DFT results

1. La-for-Hf substitution in a monoclinic HfO2(010) stack with TiN(001) electrodes on both sides and 7.5 extra O per nm², 5.7 Å from the electrode's outer plane at interface 1, in the monoclinic HfO2, at a site bonded to 7 O, 9.4×10¹³ per cm²: DFT-HSE06 (remark: one site in one model; far spins add noise; a hybrid's energy for a metal is a doubtful reference; not checked against measurements) E_form at the electrode EF vs. dhcp La and hcp Hf 1.91 eV